Computed values

DFT-r2SCAN gives hexagonal Zr$_3$Be$_4$Se (P-6m2) a shear modulus G of 90 GPa and an E of 215 GPa.

DFT-HSE06 predicts that orthorhombic Cs$_3$VO$_4$ (Pnma) has an E$_{form}$ of -2.2 eV atom⁻¹.

DFT-PBEsol predicts that FeAl3N4 (P63mc) has a compression modulus of 195 GPa.

r2SCAN+rVV10 gives tetragonal RbPrSe$_4$ (P4/nbm) a density ρ of 5.12 g/cm³ and a formation energy ΔE$_{cp}$ relative to the most competing phases of -10 meV per atom.